First-principles data

When In$_2$Ga$_3$As$_3$S$_3$ [Pmm2, No. 25] is calculated with r2SCAN with spin–orbit coupling, the Seebeck tensor component S$_{aa}$ at 900 K without doping is -359 μV K⁻¹, the intrinsic Seebeck coefficient along the b axis at 900 K is -749 μV K⁻¹ and the Seebeck tensor component S$_{cc}$ at 900 K without doping is -676 μV K⁻¹.